rev-vdW-DF2 run on atomic O on the Si-terminated hexagonal MoSi2(10-11) surface, 1.4 O atoms/nm², most stable site finished: vibrational frequency of O in the fixed host (lowest of three modes) = 219 cm⁻¹, vibrational frequency of O in the fixed host (middle of three modes) = 482 cm⁻¹, vibrational frequency of O in the fixed host (highest of three modes) = 616 cm⁻¹
r2SCAN meta-GGA run on one oxygen atom introduced into the amorphous Ti60Ni40 structure, in a single cell, at the most stable site, nearest Ti atoms at 1.99, 2.07, 2.07, 2.11, 2.14, 2.19 Å (remark: a learned potential made the glass) finished: vibrational frequency of O in the fixed host (lowest of three modes) = 389 cm⁻¹, vibrational frequency of O in the fixed host (middle of three modes) = 463 cm⁻¹, vibrational frequency of O in the fixed host (highest of three modes) = 536 cm⁻¹